r2SCAN run on Mg2 P1 Rh3 [R-3m] finished: C11 = 268 GPa, C12 = 96.9 GPa, C13 = 113 GPa, C33 = 295 GPa, C44 = 56.5 GPa, C14 = 11.0 GPa
r2SCAN run on AgMg4(AsO4)3 [I-42d] finished: C11 = 220 GPa, C12 = 84.0 GPa, C13 = 94.1 GPa, C33 = 159 GPa, C44 = 72.4 GPa, C66 = 62.6 GPa
r2SCAN run on As2 Ca2 Co2 N1 [C2/m] finished: C46 = 4.1 GPa
r2SCAN run on Ca2 Mn1 N3 [P-1] finished: C24 = 6.4 GPa, C25 = -2.1 GPa, C26 = 6.5 GPa, C34 = 17.1 GPa, C35 = 7.3 GPa, C36 = 1.8 GPa
r2SCAN run on Rh3 Sc2 Ti1 [Cmmm] finished: C44 = 57.7 GPa, C55 = 57.8 GPa, C66 = 2.0 GPa
r2SCAN+rVV10 run on C12H10N2S2 [P21] finished: C46 = -1.2 GPa
r2SCAN+U run on Fe11 O12 [P-1] finished: C24 = -15.0 GPa, C25 = 2.7 GPa, C26 = 1.9 GPa, C34 = -1.2 GPa, C35 = 4.8 GPa, C36 = 6.1 GPa
r2SCAN+rVV10 run on C16H20Co3N14O12 [P-1] finished: C44 = 15.3 GPa, C55 = 11.1 GPa, C66 = 10.9 GPa, C14 = -1.9 GPa, C15 = -1.3 GPa, C16 = 2.4 GPa
r2SCAN run on Cr2NiB2 [Immm] finished: C11 = 431 GPa, C12 = 145 GPa, C13 = 156 GPa, C22 = 497 GPa, C23 = 42.9 GPa, C33 = 359 GPa
r2SCAN+rVV10 run on Au1 S1 Te2 [P-1] finished: C44 = 6.7 GPa, C55 = 19.8 GPa, C66 = 8.2 GPa, C14 = -0.3 GPa, C15 = -1.5 GPa, C16 = -0.8 GPa
r2SCAN+U run on F1 O5 V3 [Pm] finished: C11 = 332 GPa, C12 = 150 GPa, C13 = 79.4 GPa, C22 = 385 GPa, C23 = 150 GPa, C33 = 373 GPa
r2SCAN run on Au4 Cu2 Sr3 [C2/m] finished: C44 = 23.1 GPa, C55 = 23.4 GPa, C66 = 23.4 GPa, C15 = -11.6 GPa, C25 = -14.9 GPa, C35 = -11.6 GPa
r2SCAN run on Hf1 Ni1 Si1 [Pnma] finished: C11 = 320 GPa, C12 = 116 GPa, C13 = 104 GPa, C22 = 298 GPa, C23 = 138 GPa, C33 = 325 GPa
r2SCAN run on Al6 Cu6 Sc1 [Immm] finished: C44 = 71.8 GPa, C55 = 85.1 GPa, C66 = 78.0 GPa
r2SCAN run on La4 Si2 Sn5 [P2/m] finished: C11 = 99.8 GPa, C12 = 42.5 GPa, C13 = 43.4 GPa, C22 = 101 GPa, C23 = 43.7 GPa, C33 = 98.9 GPa
r2SCAN run on Ba1 In2 La2 S7 [Pbam] finished: C44 = 32.3 GPa, C55 = 35.3 GPa, C66 = 25.0 GPa